First-principles data

The (100) surface of CuZn2Al in Pmmn (6.4 Å film) was studied in r2SCAN+rVV10, where its work function equals 4.6 eV.

A Ba-on-Mg substitution in VMgI4 in No. 166 (1 in 4) was studied in MACE-MPA-0+D3(BJ) (machine-learned potential), where its substitution energy equals -0.9 eV.

Within DFT (r2SCAN), the Co5Mn (101) surface in No. 123 (11.9 Å film) (remark: doubtful: it includes the strain energy of another functional's geometry) is found to have a surface energy of 2.4 J/m2.

Within hybrid DFT (HSE06), the AlSc5Mg4 (110) surface in No. 123 (9.9 Å film) is found to have a calculated band gap of 0.0 eV.

Within r2SCAN+SOC, the CdS (110) surface in No. 136 (17.5 Å film) (remark: doubtful: it includes the strain energy of another functional's geometry) is found to have a surface energy of 1.2 J/m2.

Within WC, Rb2Pt3Se4 in Fmmm is found to have a formation energy of -0.7 eV/atom.

the SnPb4S2Se3 (11-20) surface in No. 166 (8.5 Å film) was studied in DFT (r2SCAN), where its surface energy equals 0.3 J/m2.

Within optB88-vdW, HfZrTi2N4 in P4/mmm is found to have a density of states within about 0.4 eV of the Fermi level of 0.453 states/eV per atom.

Within DFT (r2SCAN), Nb3TiZr2N6 in No. 156 is found to have a lattice constant a of 3.032 Å and a lattice constant c of 16.45 Å.

Within hybrid DFT (HSE06), a neutral Al vacancy in AlNi in No. 141 (36-atom cell) is found to have a density of states within about 0.4 eV of the Fermi level of 0.254 states/eV per atom.

Within DFT-PBEsol, Sr2Ba3CaN2Sb2 in Fmmm is found to have a bulk modulus of 47 GPa.

AgBi2F8 in C2/m was studied in DFT (r2SCAN), where its volume equals 13 Å³/atom.

the Sn2CuAs3 (010) surface in No. 9 (6.2 Å film) was studied in DFT (LDA) (remark: doubtful: it includes the strain energy of another functional's geometry), where its surface energy equals 0.7 J/m2.

A 2D form of SbAt3 in No. 148 (2 layers) was studied in rVV10, where its ionization energy equals 5.8 eV.

PtIr4V5 in No. 123 was studied in vdW-DF3-opt1 (remark: doubtful: it includes the strain energy of another functional's geometry), where its formation energy equals -0.5 eV/atom.

Within hybrid DFT (HSE06), Al4Cu3 in No. 166 is found to have a calculated band gap of 0.0 eV.

Within hybrid DFT (HSE06), a Hg-on-In substitution in InZn2PN4 in No. 31 (1 in 4) is found to have a substitution energy of 3.7 eV.

WK3S4 in No. 217 was studied in MACE-MPA-0 (machine-learned potential), where its elastic constant C11 equals 25.62 GPa, its elastic constant C12 equals 2.24 GPa and its elastic constant C44 equals -30.06 GPa.

Within hybrid DFT (HSE06), a neutral O vacancy (site 5 of 5) in Zn2Sc2O5 in No. 160 (36-atom cell) is found to have a calculated widest gap near the Fermi level of 2.373 eV and a calculated gap between filled and empty levels of 2.373 eV.

A thin (001)-oriented layer of Al12Cr (about 8 Å thick) was studied in DFT (r2SCAN), where its spin polarisation near the Fermi level equals 13.13 % and its largest spin moment on one atom equals 2.374 μB.

Within BEEF-vdW, the (11-20) surface of HfZrCN in P3m1 (4.8 Å film) (remark: doubtful: it includes the strain energy of another functional's geometry) is found to have a surface energy of 2.9 J/m2.

Within DFT-PBEsol, Ca5SrO6 in No. 12 is found to have a volume of 14 Å³/atom.

MgAu5Al2 in Cmmm was studied in DFT (r2SCAN) (remark: doubtful: the cell and its end members may not have kept one structure), where its energy of mixing from Mg3Al and Au3Al in the I4/mmm structure equals -171.5 meV/atom.

A Ga-on-Ru substitution in Ru2B3 in No. 194 (25% Ga) was studied in revTPSS, where its density of states within about 0.4 eV of the Fermi level equals 0.443 states/eV per atom.

Within PET-OMAD-S (machine-learned potential), a neutral W interstitial in Li2WF6 in P-31m (27-atom cell, from the pure elements) is found to have a formation energy of 2.4 eV.

Within DFT-PBEsol, a thin (110)-oriented layer of AlGd (about 8 Å thick) is found to have a work function of 3.6 eV.

Within DFT (r2SCAN), the Ag7Pt3 (110) surface in No. 25 (4.6 Å film) is found to have a work function of 4.9 eV.

ordered Hf2Te0.25Se0.25S0.5 in No. 44 was studied in r2SCAN+SOC (remark: doubtful: it includes the strain energy of another functional's geometry), where its formation energy equals -0.9 eV/atom.

the ZnCu2SiSSe3 (010) surface in No. 8 (11.5 Å film) was studied in HSEsol, where its calculated smallest direct gap equals 2.147 eV.

Sr6AsP2At3 in No. 12 was studied in hybrid DFT (HSE06), where its hole mass (harmonic mean over directions) equals 0.642 m_e and its energy of mixing from Sr2PAt and Sr2AsAt in the R-3m structure equals 0.479 meV/atom.

V6B3C in No. 12 was studied in MACE-MPA-0 (machine-learned potential), where its shear modulus (Hill average) equals 91.98 GPa, its Young's modulus (Hill average) equals 243.1 GPa, its highest zone-centre vibration of the computed cell equals 546.3 cm⁻¹, its energy of mixing from V3C2 and V3B2 in the Cmcm structure equals -56.29 meV/atom, its Poisson's ratio (Hill average) equals 0.321 and its longitudinal speed of sound in a polycrystal equals 7.844 km/s.

Mo3TaSe8 in No. 6 was studied in r2SCAN+rVV10, where its density of states within about 0.4 eV of the Fermi level equals 0.309 states/eV per atom.